DFT results

## Sn3Pb3Si2 (P3m1)
PET-OMat-S (machine-learned potential) results
atomic volume: 34.5 Å³ per atom

## AlBaGa3 (I4mm, #107)
r²SCAN+rVV10+SOC results
formation enthalpy: -0.47 eV per atom

## CsIO6Ti (P312, #149), under biaxial strain of -3% in the (0001) plane
PBEsol+DMFT results
long-time d-shell moment in the paramagnet (maximum over sites): 0.000 μB
max. d-shell μ_inst: 1.156 μB

## ClF2Rb (R-3m, #166)
TASK results
calculated bandgap energy: 4.53 eV

## CFLaN2 (Cmcm, #63)
vdW-DF-C09 results
atomic volume: 13.0 Å³ per atom

## InN2Y (Pmn2_1, #31)
PBEsol results
bulk elastic modulus: 124 GPa

## TeO3 (R-3c), -1% biaxial strain in the (0001) plane
r2SCAN results
elastic strain energy: 1.406 meV/atom
average in-plane stress (σ_xx + σ_yy)/2 (tensile > 0): -1.619 GPa

## AgCuCdSiTe4 (I-4), -1% biaxial strain in the (110) plane
r2SCAN results
elastic strain energy: 1.524 meV/atom
average in-plane stress (σ_xx + σ_yy)/2 (tensile > 0): -0.827 GPa

## Au2In2MgSr (P-3m1, #164)
r2SCAN results
atomic volume: 24.3 Å³ per atom

## InAl4P3As2 (Imm2)
LDA results
m_h* (harmonic average over directions): 0.287 m0
Hill shear modulus: 43.24 GPa
polycrystalline Young's modulus (Hill): 109.8 GPa
ν_H: 0.269
empirically estimated Vickers hardness: 6.529 GPa

## double perovskite La2NaO6Ta, +1% strain applied along the [100] axis
PBEsol results
atomic volume: 13.7 Å³ per atom

## Be2CdTe4Zn (P3m1, #156)
HISS+SOC results
calculated bandgap energy: 2.06 eV

## Ni7Ge (Fm-3m)
WC results
net magnetic moment μ: 0.30 Bohr magnetons per atom

## Pb4SSr2Te5 (C2/m, #12)
mBEEF results
atomic volume: 34.4 Å³ per atom

## Al2CaMg2Se6 (P1, #1)
WC results
calculated bandgap energy: 1.89 eV

## Hf2NiSn3 (R-3m, #166)
r2SCAN results
atomic volume: 19.8 Å³ per atom

## Al3GaTa6Zn2 (C2, #5)
BEEF-vdW results
atomic volume: 16.6 Å³ per atom

## GaIn2La3 (P-3m1, #164)
LDA results
DOS within ~0.2 eV of E_F: 0.588 states/eV per atom

## Sr2Fe2OSe2F2 (I4/mmm), at 4 GPa
r2SCAN results
net magnetic moment μ: 0.89 Bohr magnetons per atom

## Hf5Ta (P-62m, #189)
r2SCAN results
remark: without LO-TO splitting
ω_max(Γ): 161 cm^-1

## L12 TiAl3 (Pm-3m)
PBEsol results
remark: doubtful: two programs disagree under PBEsol
intrinsic resistivity at 300 K: 11.0 μΩ·cm
lab value: TiAl3 (phase not stated): resistivity 16.5 μΩ cm (fused sample)

## AsCdLaO (P4/nmm, #129), in the LaZnAsO lattice
PBEsol results
wavenumber of the lowest-lying optical phonon at the Brillouin zone centre (negative if imaginary): 72.12 cm^-1

## Bi4CsKMg4Rb2 (I4mm, #107), in the CsKRb2Mg4Sb4 lattice
RS-DDH results
calculated bandgap energy: 1.13 eV

## CdMgO4Zn2 (R3m, #160)
PET-MAD-S 1.6 (machine-learned potential) results
bulk elastic modulus: 127 GPa